Simulation summary

monoclinic Cu$_2$GeS$_3$, element: Li by r²SCAN+rVV10 → average binding energy per Li atom in the voids 1.32 eV, average Li intercalation voltage 1.32 V, volume expansion upon Li insertion 14.3 %, lithium atoms accommodated per host formula unit 1, energy above competing phases after full Li insertion 93 meV atom⁻¹
Ba2VO4 [P21/c], element: Li by r²SCANh → average binding energy per Li atom in the voids 0.31 eV, average Li intercalation voltage 0.31 V, volume expansion upon Li insertion 1.7 %, lithium atoms accommodated per host formula unit 1, calculated electronic band gap with the voids filled by Li atoms 2.03 eV